DFT results

At the DFT (PBEsol) level, the band of the symmetric C-H stretch of CH3 bonded to Hf (one mode per cell) at the reacting site after the step O-H* + Hf(MeCp)2Me(OMe) → O-Hf(MeCp)2Me* + MeOH on hydroxylated α-cristobalite SiO₂(101) (single silanols, 4.9 OH/nm²) (in-plane cell area of 1.6 nm²) (remark: not checked against measurements; the product may have lower forms; rough, from few k-points) shows a sum of the two in-plane components of the infrared intensity per cell of 36 km/mol.